Calculated properties

According to r²SCAN, Si3Ge (P-4m2) with Al on 1.04% of the Si sites (3.8×10²⁰ cm⁻³) (ordered alloy, periodic array of neutral dopants, site beside 2 Si and 2 Ge, at the undoped r2SCAN lattice, site symmetry mm2) (remark: the same calculation in HSE06 missed its lab check; another form is close in energy, and other methods may prefer it) has a SOC correction to m*_opt for the undoped host with rigid bands filled to the same hole density of 8 %.
At the r2SCAN with a full core hole level, an O atom (of a hydroxyl; neighbours In at 2.18 Å (which has 6 O), In at 2.21 Å (5 O), In at 2.24 Å (6 O); H at 0.988 Å; 0.99 Å from the defect) at interstitial H (charge +1; as a hydroxyl; nearest metals In at 2.5 Å, In at 2.6 Å, In at 2.8 Å, In at 2.9 Å and In at 2.9 Å) in indium gallium oxide (amorphous, 3 In per 1 Ga) (1 eV smearing, energy calibration from the experimental ZnO peak position) (remark: not checked against measurements; a learned potential made the glass) shows an O K-edge absorption intensity at the top of peak 1 of 2 (as a cross section) of 1.10 Mb and a X-ray absorption cross-section σ at the 2nd of 2 O K-edge peaks of 1.14 Mb.
At the r²SCAN level, an In atom (bonded to 5 O; 2.37 Å from the defect) at interstitial H (charge +1; as a hydroxyl; nearest metals In at 2.4 Å, In at 2.6 Å, In at 2.8 Å, In at 2.9 Å and In at 3.4 Å) in amorphous In-Ga-Zn oxide (In:Ga:Zn = 3:1:2) (remark: not checked against measurements; a learned potential made the glass; without the cell's charged background, about 0.2 eV higher per unit of positive charge; with the core hole its sign may differ) shows an initial-state contribution to the In 1s binding energy shift from the average over In atoms in the defect-free film of -0.06 eV and an initial-state In 1s core-level shift (CLS) from the same atom's binding energy in the pristine structure of 0.09 eV.
At the a collision-limit estimate on CCSD(T)//PBE0-D3(BJ) level, the gas-phase reaction ZnMe(NHEt) → ZnMe + NHEt (remark: not checked against measurements) shows a log10 of the upper limit to the high-pressure-limit rate constant (s⁻¹) at 200 °C of -19.4, a log10 of the upper limit to the high-pressure-limit rate constant (s⁻¹) at 300 °C of -12.9 and a log10 of the upper limit to the high-pressure-limit rate constant (s⁻¹) at 400 °C of -8.3.
According to RPBE//rev-vdW-DF2, the loss of one H atom from adsorbed HCN to the Al/Co-terminated CoAl(110) surface, leaving CN* and H* (remark: not checked against measurements) has an energy change of the surface reaction, each species adsorbed on its own of -0.11 eV.
According to DD-r2SCAN, the N-N pair (NC–NC) in C (space group No. 227) (energetically preferred configuration in each charge state) has a minimum principal component of the elastic dipole tensor for q = 0 (positive = expansive) of -8.5 eV, a second-largest principal component of the elastic dipole tensor for charge state 0 (positive if the defect expands the lattice) of -8.5 eV and a P1 in the 0 charge state (elastic dipole principal values ordered P1 ≥ P2 ≥ P3, positive for dilatation of the crystal) of 28.7 eV.
At the r²SCAN level, the H-H pair (H_i–H_i) in sphalerite ZnSe (energetically preferred configuration in each charge state) (remark: not checked against measurements) shows a minimum principal component of the elastic dipole tensor for q = 0 (positive = expansive) of 2.4 eV, a second-largest principal component of the elastic dipole tensor for charge state 0 (positive if the defect expands the lattice) of 2.9 eV and a P1 in the 0 charge state (elastic dipole principal values ordered P1 ≥ P2 ≥ P3, positive for dilatation of the crystal) of 2.9 eV.
At the r2SCAN+rVV10 level, the band of the symmetric N-H stretch of hydrogen-bonded NH2 bonded to Hf and Si (one mode per cell) at the reacting site before the step N-HfCl3* + NH3 → N-HfCl2(NH2)* + HCl (earlier: HfCl4 binds at N-H and loses Cl as HCl) on β-Si3N4(0001) with 6.0 NH2 and 6.0 NH per nm² (1.5 nm² cell) (remark: such values missed their lab check in r2SCAN+rVV10; rough for a hydrogen-bonded group) shows a Morse estimate of the anharmonic vibrational wave number of 3209 1/cm.
At the r2SCAN+rVV10 level, isolated Ta atom on defective free-standing ML 1T-PtSe2 (one V_Se, upper Se sublayer) (adatom binding site reached from the lower side) shows a net atomic charge of Ta from Bader analysis of 1.39 e, a Ta magnetic moment (Hirshfeld) of 0.94 μB, a total magnetisation of 3 μB, a minimum Ta–Se distance of 2.38 Å and a minimum Ta–Pt distance of 2.92 Å.
According to HSE06, LaNi2Al3 (space group No. 63) (crystal structure from r²SCAN, lattice constants ordered c < b < a) has a Sharvin conductance per unit area through the (111) plane of 0.358 ×10¹⁵ S/m².
At the HSE06-D3(BJ)//r2SCAN+rVV10 level, the reaction O-H* + SiMe2(NMe2)2 → O-SiMe2(NMe2)* + HNMe2 (SiMe2(NMe2)2 = bis(dimethylamino)dimethylsilane) on m-ZrO2(-111) hydroxylated with 4.5 bridging OH nm⁻² (surface cell area 1.33 nm²) (remark: not checked against measurements) shows a ΔEr for forming the adsorbed products from the non-interacting reactants of -2.28 eV, a ΔEr for non-interacting reactants going to non-interacting products of -1.80 eV and an energy required to desorb the gaseous product of 0.49 eV.
According to PBE0-D3(BJ)/SMD//B3LYP-D4, Si–C bond cleavage in the SiC or SiCO cluster model Si(OH)3-C(SiH3)3 by F⁻ in aqueous solution (plus 3 explicit H2O, etchant conc. 1 M, proceeding associatively) (remark: this method missed its lab check; the change with temperature is unreliable) has a log₁₀(k_TST/s⁻¹) per bond (80 °C, [etchant] = 1 M) of -0.2.